Q: What does r²SCAN give for migration of the N interstitial in titanium monosilicide (Pnma) (at the highest saddle for diffusion along [010], N next to 1 Si and 2 Ti)?
A: The net Bader charge of nitrogen is -1.89 e and the volume of the N atom's Bader basin is 11.8 Å3.

Task: estimate the r2SCAN+rVV10 on r2SCAN geometries result for atomic Zn incorporated interstitially in silicon-rich a-SiN:H ([H] = 13 at.%) (charge +1, Fermi level at mid-gap, mean over cells' lowest sites) (remark: not checked against measurements; the glass is a bond-switching model).
Answer: formation energy in the Zn-rich limit (bulk Zn reference) 2.08 eV and solution energy relative to a free Zn atom 0.39 eV

Q: What does rev-vdW-DF2 give for an ordered monolayer of the carboxylic acid C9H18O2 (R-COOH → RCOO* + H*, R = octyl, H* on a surface anion) on (001) face of bare monoclinic HfO2 (2.53 molecules per nm², 2 per cell) (remark: this kind of calculation missed its lab check; includes a rearrangement of the surface)?
A: The ML thickness (top atom of uncoated substrate to top atom of film, leaving out H) is 5.9 angstrom.

Q: What does r2SCAN-D4/SMD//B3LYP-D4 with no outer waters give for the complexation equilibrium [Cd(H2O)7]²⁺ + C5H7O2⁻ ⇌ [Cd(C5H7O2)(H2O)5]⁺ + 2 H2O in water (ligand, in any protonation state: acetylacetonate) (remark: the same calculation in ωB97M-V/SMD missed its lab check; the method's mean absolute error on like measurements is 8.8 log units)?
A: The log10 of the stability constant at 25 °C is 9.1.